At the r²SCAN+rVV10 level, BaAsS₂ (P2₁/c, No. 14) shows a ⟨V_Bader⟩(Ba) of 27.1 Å^3, a ⟨V_Bader⟩(As) of 21.8 Å^3 and a ⟨V_Bader⟩(S) of 30.8 Å^3.
According to DFT-r2SCAN, LaFe2GeSi (I4mm) has a ⟨V_Bader⟩(La) of 20.7 Å^3, a ⟨V_Bader⟩(Fe) of 14.1 Å^3, a ⟨V_Bader⟩(Ge) of 20.8 Å^3 and a ⟨V_Bader⟩(Si) of 19.0 Å^3.